formula & case & method & remark & log10(k$_{rev}$/s⁻¹) at 300 °C, per site at unit coverages \\
\hline
reaction Mo(CH2CHCH2)Cp(CO)2* + O* → Mo(CH2CHCH2)Cp(CO)* + CO2* on Mo(111) & - & harmonic transition-state theory on rev-vdW-DF2 & this method missed its lab check on barriers; an adsorbate's ring lies on the surface, and has nearly left its metal; the barrier may be far too high, as the path may not begin at the reactant's lowest pose; only an estimate, as no saddle converged & -2.2 \\
Si$_{2}$H$_{6}$* dissociation to SiH$_{3}$SiH$_{2}$* + H* on Cl/Ru(0001) with 5.9 Cl atoms/nm² & supercell area of 1.02 nm² & harmonic transition-state theory on optB88-vdW//rev-vdW-DF2 & the same calculation in rev-vdW-DF2 missed its lab check on clean surfaces' barriers; an adsorbate has partly split & 8.9 \\
reaction Ir(CH2CHCHCH2)(Cp)* + O* → Ir(cyclo[CCHCHCHCH])(CH2CHCHCH2)* + OH* on Ir(211) & - & harmonic transition-state theory on rev-vdW-DF2 & this method missed its lab check on barriers; an adsorbate's ring lies on the surface, and has nearly left its metal; the barrier may be far too high, as the path may not begin at the reactant's lowest pose & -12.3 \\
decomposition of Si$_{3}$H$_{8}$* to SiH$_{3}$SiHSiH$_{3}$* + H* over Ni/Si-terminated NiSi(111) in the presence of preadsorbed atomic chlorine (6.9 atoms/nm²) & supercell area of 1.16 nm² & harmonic transition-state theory on RPBE//rev-vdW-DF2 & the layer rearranges into a higher form than its reference, and a lower one may exist; no saddle was found on the path & 5.9 \\